Calculated properties

According to PBEsol, tetragonal ScIrRuB₂ (scandium iridium ruthenium boride) [No. 119] has a lowest zone-center optical phonon frequency (negative if imaginary) of 163.3 cm^-1.
At the GFN1-xTB (tight binding) level, tetragonal intermetallic Nb₇Ru [No. 139] shows a lowest zone-center optical phonon frequency (negative if imaginary) of 74.00 cm^-1.
At the PET-MAD-S 1.6 (machine-learned potential) level, BaSrCd2Zn2N4 [Amm2] shows a lowest zone-center optical phonon frequency (negative if imaginary) of 43.06 cm^-1.
At the PET-OMAD-S (machine-learned potential) level, trigonal Zn₇BeSe₇Te [No. 156] shows a lowest zone-center optical phonon frequency (negative if imaginary) of 24.88 cm^-1.
According to MACE-MPA-0 (machine-learned potential), orthorhombic intermetallic SrCoAl₂ [No. 63] has a lowest zone-center optical phonon frequency (negative if imaginary) of 75.38 cm^-1.
According to PBEsol, cubic Cr₂AuSe₄ (chromium gold selenide) [No. 227] has a lowest zone-center optical phonon frequency (negative if imaginary) of 54.83 cm^-1.
At the SevenNet-l3i5 (machine-learned potential) level, Ag3Ni3Al [R3m] shows a lowest zone-center optical phonon frequency (negative if imaginary) of 31.50 cm^-1.
At the EAM (force field) level, Co4Cu [R-3m] shows a lowest zone-center optical phonon frequency (negative if imaginary) of 72.48 cm^-1.
At the HSEsol level, hexagonal intermetallic Zr₆RuIn₂ [No. 189] shows a lowest zone-center optical phonon frequency (negative if imaginary) of 69.95 cm^-1.
At the HSE06 level, tetragonal intermetallic Al₅PtPd₂ [No. 139] shows a lowest zone-center optical phonon frequency (negative if imaginary) of 60.76 cm^-1.
According to r²SCAN, rhombohedral CaHgPH [No. 166] has a lowest zone-center optical phonon frequency (negative if imaginary) of 49.50 cm^-1.
At the rVV10 level, monoclinic Ti₂ZrMoTe₈ (titanium zirconium molybdenum telluride) [No. 10] shows a lowest zone-center optical phonon frequency (negative if imaginary) of 26.27 cm^-1.
At the PBEsol level, triclinic C₆H₂₈N₆S₆Sn₂ [No. 2] shows a lowest zone-center optical phonon frequency (negative if imaginary) of 36.89 cm^-1, a mean high-frequency relative permittivity of 3.504 and a directionally averaged long-wavelength refractive index of 1.872.
According to SevenNet-0 (machine-learned potential), tetragonal La₄GeTeSe₂ [No. 139] has a lowest zone-center optical phonon frequency (negative if imaginary) of 34.44 cm^-1.
At the MACE-MPA-0 (machine-learned potential) level, rhombohedral Ti₆CSb [No. 148] shows a lowest zone-center optical phonon frequency (negative if imaginary) of 83.28 cm^-1.
According to PET-OMat-S (machine-learned potential), cubic intermetallic Nb₆MnTl [No. 200] has a lowest zone-center optical phonon frequency (negative if imaginary) of 56.17 cm^-1.
According to MACE-MPA-0 (machine-learned potential), tetragonal intermetallic Y₃IrZn₂ [No. 123] has a lowest zone-center optical phonon frequency (negative if imaginary) of 67.72 cm^-1.
According to r²SCAN, hexagonal intermetallic Mg₃PdGa₂Al₃ [No. 189] has a lowest zone-center optical phonon frequency (negative if imaginary) of 116.6 cm^-1.
At the PBEsol level, rhombohedral SrGeH₆ [No. 166] shows a lowest zone-center optical phonon frequency (negative if imaginary) of -206.1 cm^-1.
At the PET-OMAD-S (machine-learned potential) level, tetragonal platinum monosulfide ((001)-plane biaxial strain: -0.75%) shows a lowest zone-center optical phonon frequency (negative if imaginary) of 105.2 cm^-1.
According to MACE-MPA-0 (machine-learned potential), tetragonal La₃Co₂O₇ (lanthanum cobalt oxide) [No. 139] has a lowest zone-center optical phonon frequency (negative if imaginary) of -65.08 cm^-1.
At the PBEsol level, MnCo2Ga3 [P4/mmm] shows a lowest zone-center optical phonon frequency (negative if imaginary) of 116.3 cm^-1.
At the PET-OMAD-S (machine-learned potential) level, PbMg2Se2Te [Immm] shows a lowest zone-center optical phonon frequency (negative if imaginary) of -100.8 cm^-1.
According to rev-vdW-DF2, rhombohedral Sc₂S₂Se [No. 166] has a lowest zone-center optical phonon frequency (negative if imaginary) of 84.12 cm^-1.